Simulation summary

Task: estimate the PBEsol ΔSCF on r2SCAN+rVV10 geometries result for a surface Co atom (bonded to 9 Co, and to Cl and Ti of the adsorbate; 0.1 Å above the adsorbate-free surface's top heavy atom; one of 2 alike) beside the adsorbed product of the step TiCl3* → TiCl2* + Cl* (earlier: TiCl4 dissociates at its bond to Cl) on bare Co(0001) (coverage 1.19 per nm²) (remark: its lab check passed, but had no case like this; its calibration, in a metal, may not carry over; the product may have lower forms; about the mean of a spin-split line).
Answer: Co 2p3/2 binding energy (referenced to the Fermi level, calibrated to one measured line) 778.21 eV

Q: What does HSE06 ΔSCF on r2SCAN+rVV10 geometries give for a Co atom (in a molecule with no bond to the surface; bonded to 5 C and Co; one of 2 alike) of intact adsorbed dicobalt hexacarbonyl tert-butylacetylene on Si3N4(0001) (β phase, NH2: 6.0 nm⁻², NH: 6.0 nm⁻²) (at a coverage of 0.67/nm²) (remark: its lab check passed, but had no case like this; its calibration, in a metal, may not carry over; less sure, as electrons probably drifted into a level that the hole pulls down; less sure for a transition metal in a compound)?
A: The Co 2p3/2 binding energy (referenced to the vacuum level of the adsorbate-free surface, calibrated to one measured line) is 785.68 eV.

Q: What does PBEsol ΔSCF on r2SCAN+rVV10 geometries give for a Co atom (in C12H10Co2O6; bonded to 4 C and Co, and to O of the surface) of reacted dicobalt hexacarbonyl tert-butylacetylene (rearranged) on hydroxylated (-111) surface of monoclinic ZrO2 with 4.5 bridging OH groups per nm² (at a coverage of 0.75/nm²) (remark: its lab check passed, but had no case like this; its calibration, in a metal, may not carry over; other products may be lower; less sure for a transition metal in a compound)?
A: The Co 2p3/2 binding energy (referenced to the vacuum level of the adsorbate-free surface, calibrated to one measured line) is 785.91 eV.

Task: estimate the RPBE ΔSCF on r2SCAN+rVV10 geometries result for a Co atom (bonded to 5 C, and to 4 Mo of the surface) of intact adsorbed CoCp2 on bare Mo(110) (coverage 0.89 per nm²) (remark: its lab check passed, but had no case like this; partly dissociated, with a bond stretched by over 18%; its calibration, in a metal, may not carry over; less sure for a transition metal in a compound).
Answer: Co 2p3/2 binding energy (referenced to the Fermi level, calibrated to one measured line) 778.66 eV